Calculations on K2PuZrTe4 in P2/m, No. 10 with r²SCAN+rVV10 yield a mean atomic volume of 33.8 Å3/atom.
Calculations on NaAg2RhF6 in R-3, No. 148 with HSE06 yield a calculated lowest direct bandgap of 4.02 eV and a calculated band gap in the presence of spin-orbit coupling of 3.74 eV.